Simulation summary

Compound  System  Functional  Remark  Result
ZnO (wurtzite), Be content 41.7% of cation sites  zero stress, single Zn28Be20O48 SQS, monodomain state  r2SCAN  the same calculation in r2SCAN+rVV10 missed its lab check  d33 piezoelectric coefficient 5.1 pm/V; d31 piezoelectric coefficient -2.8 pm/V; d15 piezoelectric coefficient -5.1 pm/V; effective d33,f of a film clamped by its substrate, along c 2.74 pm/V
hydroxylated m-ZrO2(-111) slab with 4.5 bridge-bonded OH per nm² of surface  C atom (bonded to 2 C and O) of intact adsorbed acetylacetone (enol), coverage 0.75 × 10¹⁴ cm⁻²  HSE06 ΔSCF on r2SCAN+rVV10 geometries  not checked against measurements; at best metastable, as a reacted form is lower; a bond of the surface opens  shift in carbon 1s binding energy from that of carbon bonded to O and 2 C in gaseous acetylacetone at heavy-atom distances of 1.31, 1.38 and 1.49 Å -1.33 eV
bare Mo(110)  MoO2Cl2 adsorbed on a full inhibitor layer of pyrrole (bound by pyrrole → C4H4N* + ½ H2; 4.6 per nm²), 1.54 nm² cell  transition-state theory on rev-vdW-DF2//r2SCAN+rVV10  not checked against measurements; the adsorbed precursor is ionized, so this holds only at about one per cell; with estimated vibrations  Arrhenius activation energy for molecular desorption (400 °C) 0.54 eV; base-10 logarithm of the rate constant for desorption of the intact molecule in s⁻¹ at 250 °C 11.2; base-10 logarithm of the rate constant for desorption of the intact molecule in s⁻¹ at 400 °C 12.4; base-10 logarithm of the rate constant for desorption of the intact molecule in s⁻¹ at 550 °C 13.1
gaseous P4  name: tetraphosphorus  ωB97M-V//ωB97X-D3(BJ)  not checked against measurements  adiabatic ionization energy (AIE) 8.94 eV; adiabatic electron affinity 0.09 eV; anion VDE 1.28 eV